Simulation summary

compound	space group	case	method	remark	maximum zone-center phonon frequency (no LO-TO splitting) [1/cm]
tetragonal HgPb₄O₅	I4/m	-	SevenNet-0 (machine-learned potential)	without LO-TO splitting	364
rhombohedral CaLaPS	R3̄m	-	GGA-PBEsol	without LO-TO splitting	274
monoclinic GaAu₆Ag₂Sb	C2	-	PET-OMAD-S (machine-learned potential)	without LO-TO splitting	156
tetragonal AuNi₂Zr₅	P4̄m2	-	SevenNet-0 (machine-learned potential)	without LO-TO splitting	233
monoclinic Al₄In₂N₃As₃	Cm	-	PET-OMAD-S (machine-learned potential)	without LO-TO splitting	649
monoclinic PtGe₇SeTe₇	Cm	-	PET-OMat-S (machine-learned potential)	without LO-TO splitting	179
monoclinic C₆H₃Cl₂NO₂	P2₁/m	at 2 GPa	PET-OMat-S+D3(BJ) (machine-learned potential)	without LO-TO splitting	3187
monoclinic Pt₅Ni₃Si₄	C2	-	GGA-PBEsol	without LO-TO splitting	446